First-principles data

ωB97M-V/C-PCM//B3LYP-D4 run on wet-etch step in which aqueous F⁻ breaks the Ge-H bond of the germanium model cluster GeH(GeH₃)F-H, 3 further explicit waters, etchant at 1 mol/L, associative path (remark: this method missed its lab check; a lower path may exist; ωB97M-V's barriers for Ge and SiGe are far above those from measured etch rates) finished: ΔG‡ at 25 °C (maximum rise in G from the reactants or any prior minimum) = 161.0 kJ mol⁻¹, log10 k (Eyring, per bond, k in s⁻¹, 25 °C, 1 M etchant) = -15.4
DD-RSH-CAM run on cristobalite-like GeSe2 (space group I-42d), interstitial F (remark: a lower state may be missing; this method missed its lab check) finished: maximum stable charge state = 1 e, lowest stable charge state = -1 e
PBE0-D3(BJ)//ωB97X-D3(BJ) run on NbH + O⁺ + 2e⁻ channel in the electron ionization of gas-phase Nb(O)H (remark: not checked against measurements) finished: thermochemical threshold E_th(0 K) = 21.19 eV
transition-state theory on optB88-vdW//r2SCAN+rVV10 run on bare C54-TiSi2(001), tetrakis(dimethylamido)hafnium adsorbed on a full inhibitor layer of pyridine (bound by pyridine → C5H4N* + H*; 3.8 per nm²), 1.57 nm² cell (remark: not checked against measurements; the slab has a lower form; with estimated vibrations) finished: activation energy of non-dissociative desorption at 250 °C (Arrhenius) = 0.81 eV, log10(k_des/s⁻¹) for molecular desorption at 150 °C = 9.4, log10(k_des/s⁻¹) for molecular desorption at 250 °C = 11.3, log10(k_des/s⁻¹) for molecular desorption at 350 °C = 12.5